First-principles data

Crystal & Space group & System & Method & Remark & Result \\
\hline
cleavage of the Si–O bond in Si(OH)$_2$F-OH by aqueous HF$_2$⁻ & - & 3 extra explicit H2O, [etchant] = 1 M, associative pathway & LC-ωPBE-D3(BJ)/SMD//B3LYP-D4 & this method missed its lab check & ΔG‡ at 25 °C (maximum rise in G from the reactants or any prior minimum) 36.0 kJ mol⁻¹; log10(k$_{Eyring}$/s⁻¹) per bond at 25 °C with 1 mol/L etchant 6.5 \\
gas-phase reaction Rh(iPr-amd)(cod) → Rh(iPr-amd) + cod & - & cod: 1,5-cyclooctadiene, iPr-amd: N,N'-diisopropylacetamidinato & a collision-limit estimate on PBE0-D3(BJ) & not checked against measurements; the functionals disagree widely; a ground state's spin is unsure & log10 k$_∞$ (s⁻¹), upper bound, 200 °C -18.5; log10 k$_∞$ (s⁻¹), upper bound, 300 °C -11.6; log10 k$_∞$ (s⁻¹), upper bound, 400 °C -6.8 \\
β-gallium sesquioxide & C2/m & Se atom occupying an O lattice site (Se$_{O}$), 4i lattice site, nearest-neighbour shell of 3 Ga atoms, mean separation 1.91 Å & HSE06 hybrid DFT & this charge state isn't settled & minimum Se–O interatomic distance in charge state +6 1.70 angstrom; off-center distance of the Se dopant, charge state +6 1.66 angstrom; minimum Se–O interatomic distance in charge state +4 1.78 angstrom; off-center distance of the Se dopant, charge state +4 0.81 angstrom; minimum Se–O interatomic distance in charge state +2 1.84 angstrom; off-center distance of the Se dopant, charge state +2 0.67 angstrom \\
Al at the Σ11 (113)[1$\bar{1}$0] symmetric tilt grain boundary of fcc Cu & - & area per solute atom of 0.85 nm² & RPBE & only its sign in r2SCAN was checked against measurements & change in Griffith work of interfacial separation per solute atom (Rice-Wang, negative if embrittling), solute kept at the site where cleavage finds it 0.17 eV \\
ferroelectric orthorhombic hafnium(IV) oxide & - & Al-H pair (Al$_{Hf}$–H$_{i}$), charge -2, C1 symmetry, local vibrational mode: the highest of 3 & r2SCAN meta-GGA & - & H→D isotope shift of the defect's harmonic vibrational frequency -446.8 cm^-1; ratio of harmonic wavenumbers before and after replacing the H atom in the defect with deuterium 1.398 \\
GaSb & F-43m & Se on Sb's site at the antiphase boundary on (110), charge +1 & r2SCAN (VASP) & not checked against measurements & ΔE$_{seg}$ (site adjacent to the fault plane, nearest position, negative = segregation favored) 0.320 eV; segregation energy at the lowest-energy site near the fault (negative = bound) -0.032 eV \\
MgO(100) (clean surface) & - & etch step HCl(g) → Cl (on 1 Mg) + H (on 1 O) (HCl splitting its H-Cl bond, starting over Mg and O), computational cell spanning 1.41 nm² in the surface plane & r2SCAN+rVV10 & - & zero-point energy correction to the reaction energy relative to the separated reactants 0.12 eV \\
HfO$_2$ (polar orthorhombic, No. 29) doped with Gd and Ta on 3.12% and 3.12% of the cation sites respectively & - & no applied stress, one quasirandom Hf$_{30}$GdTaO$_{64}$ supercell, single-domain homogeneous reversal by way of the T phase (P4_2/nmc) & r2SCAN+rVV10 & not checked against measurements & transition-state energy for polarization switching, relative to the initial polar state 77.3 meV per formula unit; energy difference between the reversed and initial states at fixed dopant positions -2.2 meV per formula unit; P$_{sp}$ (half the switching charge along c) 53.8 μC cm⁻² \\
Mo(CO)3* dissociation to Mo(CO)2* + CO* on β-Mo2N(001) (Mo/N termination) & - & - & rev-vdW-DF2 & the saddle has no imaginary mode on a rigid slab & transition-state Mo–C bond length for the bond being broken 2.71 angstrom; Bader charge on the adsorbate in the transition state (net) -2.03 e; ΔZPE‡ (forward) -0.03 eV \\
α-quartz silicon(IV) oxide & - & C-C pair (C$_{O}$–C$_{O}$), charge -1, spin 1/2, about C1 symmetry, nucleus: Si with 3 O at 1.63 to 1.66 Å and 1 C at 1.80 Å, 2.83 Å from the atom with the most spin & HSE06 hybrid DFT & - & spin-up minus spin-down electron count in the atom's Voronoi cell 0.037 electrons; s contribution to the site's PAW-sphere spin magnetisation -0.003 electrons; p-orbital spin population in the atom's PAW sphere 0.004 electrons; integrated d spin density inside the atomic PAW sphere 0.011 electrons \\
Si_Al substitution in the W(110)/amorphous Al$_2$O$_3$/W(110) sandwich containing 6.2 extra O per nm² & - & distance to the outermost electrode plane 3.1 Å, interface 1, in am-Al$_2$O$_3$, coordination 4 O, sheet density 8.8×10¹³ cm⁻² & HSE06 hybrid DFT & one site in one model; a hybrid's energy for a metal is a doubtful reference; not checked against measurements & formation energy at the electrode's Fermi level (against Si and fcc Al) 1.23 eV \\
acidic hydrolysis of the Si-Si bond of Si(SiH$_3$)$_2$(OH)-SiH$_3$ (Si cluster model) by H$_3$O⁺(aq) & - & with 3 extra water molecules treated explicitly, 1 mol L⁻¹ etchant, direct pathway involving no adduct & ωB97M-V/C-PCM//B3LYP-D4 & this method missed its lab check; probably too high, as the hydronium must stay beside the bond & Gibbs energy change ΔG for forming the prereaction complex from the separated reactants at 25 °C 31.0 kJ mol⁻¹; ΔG‡ relative to separated reactants (Si-O forming, Si-Si breaking, 3 H transfers, 25 °C) 185.2 kJ mol⁻¹; Gibbs energy ΔG of the post-reactive complex relative to the reactants at infinite separation (25 °C) -42.8 kJ mol⁻¹ \\